| Compound | Symmetry | Case | Functional | Remark | ⁶⁹Ga isotropic hyperfine coupling [MHz] | ⁶⁹Ga anisotropic hyperfine parameter b (A∥ = a + 2b) [MHz] |
|---|---|---|---|---|---|---|
| wurtzite gallium nitride | P6$_3$mc, hexagonal | gallium–nitrogen divacancy (V$_{\mathrm{Ga}}$–V$_{\mathrm{N}}$), charge +3, spin 3/2, about Cs symmetry, nucleus: Ga with 4 N at 1.94 to 1.95 Å, 3.51 Å from the atom with the most spin, mean of 2 alike | DD-PBE0 on HSE06 geometries | a state with opposed spins is lower; the ground state is unsure; the isotropic part lacks core polarization | -3.22 | 0.20 |